First-principles data

Al2Ti6N in Fm-3m was studied in MS-PBEl, where its formation energy per atom equals -0.62 eV per atom. LaCu in R-3m was studied in MS1 (remark: doubtful: it includes the strain energy of another functional's geometry), where its formation energy per atom equals -0.15 eV per atom. Cd4Hg2Se2Te3S in C2 was studied in r²SCAN, where its formation energy per atom equals -0.49 eV per atom. Within rVV10, Sn2CdBr6 in C2/m is found to have a formation energy per atom of -1.09 eV per atom. Within rVV10, SrThBr6 in C2/m is found to have a formation energy per atom of -2.15 eV per atom. Within optB88-vdW, PdPt4La in P-6m2 is found to have a formation energy per atom of -0.74 eV per atom. Within r²SCAN, LiRh2Mg in Fm-3m is found to have a formation energy per atom of -0.16 eV per atom. Within LAK, Ge5Sb3 in Pm-3m is found to have a formation energy per atom of 0.39 eV per atom. Within MS-B86bl, Sn2V5Ti in P-4m2 (remark: doubtful: it includes the strain energy of another functional's geometry) is found to have a formation energy per atom of -0.15 eV per atom. GaPd2Sc in P6_3/mmc was studied in r²SCAN+D3(BJ)-ATM, where its formation energy per atom equals -0.88 eV per atom. Within r²SCAN+rVV10, AlNiGe in P4/nmm (remark: doubtful: it includes the strain energy of another functional's geometry) is found to have a formation energy per atom of -0.36 eV per atom. Within RPA@r²SCAN, half-Heusler GaPtTa is found to have a formation energy per atom of -0.62 eV per atom. Within r²SCAN+rVV10, NiC2N2SeS in Cm is found to have a formation energy per atom of 0.13 eV per atom. Within GGA-PBEsol, InAlCu2Se4 in I-4 is found to have a formation energy per atom of -0.50 eV per atom. Within DFT-LDA, Mg4SeTe3 in I-42m is found to have a formation energy per atom of -0.93 eV per atom. ZnPb3STe3 in Amm2 was studied in DFT-LDA, where its formation energy per atom equals -0.35 eV per atom.